DFT results

Task: estimate the transition-state theory on optB88-vdW//r²SCAN+rVV10 result for the reaction Ru(C5H5)* + H2 → RuH(C5H5)* + H* (with that H on an atom that held the fragment) on amorphous SiO2 with 4.1 OH per nm², carrying the product of O-H* + RuCp2 → O-Ru(C5H5)* + CpH (1.45 nm² cell, gas at 10 Pa) (remark: not checked against measurements; one patch of a glass that a learned potential made; the precursor's own reaction is doubtful; the slab has a lower form).
Answer: common logarithm of the forward reaction rate coefficient (per second, from the adsorbed state) at 250 °C 4.5